DFT results

Q: What does PBEsol on r2SCAN geometries give for Ga replacing Zr (Ga_Zr) in ZrN (#225) (Δμi ≤ 0 and vacancy E_f ≥ 0 as the only bounds on the rich limits, no limits from other compounds) (remark: not checked against measurements)?
A: The Ga impurity formation energy in the Zr-rich limit, referenced to bulk Ga is 4.13 eV and the Ga impurity formation energy in the N-rich limit, referenced to bulk Ga is 1.16 eV.

Task: estimate the r²SCAN result for the C interstitial (Cᵢ) in Hf (#194) (ground-state site, C–Hf coordination number 6, carbon uptake from CH₄ with H₂ evolution) (remark: this method missed its lab check on heats of solution).
Answer: energy of solution ΔE_sol (ZPE not included) -0.81 eV and ZPE-corrected solution energy -1.37 eV

Task: estimate the r²SCAN result for In replacing B (In_B) in TiB₂ (#191) (Δμi ≤ 0 and vacancy E_f ≥ 0 as the only bounds on the rich limits, no limits from other compounds) (remark: not checked against measurements; may not be converged with the cell's size).
Answer: In impurity formation energy in the Ti-rich limit, referenced to bulk In 7.05 eV and In impurity formation energy in the B-rich limit, referenced to bulk In 8.73 eV

Q: What does r2SCAN+rVV10 on rescaled r2SCAN geometries give for He trapped at a vacancy of Ta in TaN (P-62m) (the lowest of the inequivalent Ta sites, He next to 6 N and 2 Ta, including the vacancy's formation, He taken from He gas, removed Ta referred to the pure element) (remark: not checked against measurements)?
A: The energy of solution ΔE_sol (ZPE not included) is 4.24 eV and the solution energy including r2SCAN zero-point energy is 4.34 eV.

Task: estimate the optB86b-vdW on r2SCAN geometries result for Rh on a lattice site (Rh_Au) in Au (#225) (remark: not checked against measurements).
Answer: E_sol(Rh) vs. bulk Rh 0.35 eV

Q: What does PBEsol on r2SCAN geometries give for an extra Fe atom in fluorosilicate glass (SiOF) with 7% F (charge -1, Fermi level at mid-gap, mean over cells' lowest sites) (remark: not checked against measurements; the glass is a bond-switching model)?
A: The E_sol vs. bulk Fe is 6.05 eV and the solution energy referenced to the isolated Fe atom is 0.39 eV.

Q: What does PBEsol on r2SCAN geometries give for an Li atom inserted into amorphous Ti₃₅Al₁₅N₅₀ (geometry-optimized from the largest cavities, site average) (remark: not checked against measurements; a learned potential made the glass)?
A: The E_sol vs. bulk Li is -0.78 eV.

Task: estimate the RPBE on r2SCAN geometries result for the W interstitial (Wᵢ) in Ta₂N (#162) (remark: not checked against measurements).
Answer: E_sol(W) vs. bulk W 7.68 eV